First-principles data

compound; space group; case; functional; remark; result
CrTiSiC3; #156; lattice parameters set to WTiSiC3 values; r²SCAN; -; "second-order elastic constant C13 70.65 GPa; second-order elastic constant C33 288.3 GPa; second-order elastic constant C44 14.51 GPa; largest atomic spin magnetic moment 1.971 μB; Poisson's ratio (Hill) 0.351"
Ag2MgCl2Br2; #65; -; SevenNet-0+D3(BJ) (machine-learned potential); -; formation energy per atom -1.07 eV per atom
bromoform (CHBr3); #173; under 1.5 GPa; DFT-LDA; without LO-TO splitting; highest optical phonon frequency at Γ 3123 cm^-1
CdI2-type YbI2; -; -; r2SCAN+rVV10; 4f levels left out; harmonic mean of the directional hole effective masses 0.738 m0